Compound	System	Theory	Remark	Ge 3d5/2 core-level binding energy (CLBE, from the surface's pre-adsorption vacuum level, aligned to one measured peak) [eV]	Ge 3d5/2 relative binding energy (substrate line set to zero) [eV]
bare Ge(100), with buckled dimers (p(2×2))	surface Ge atom (bonded to 3 Ge, and to O of the adsorbate; 0.7 Å below the adsorbate-free surface's top heavy atom) beside intact adsorbed H2O, coverage 0.78 per nm²	PBEsol ΔSCF on r2SCAN+rVV10 geometries	a 3p hole stands in for the 3d one	34.25	0.43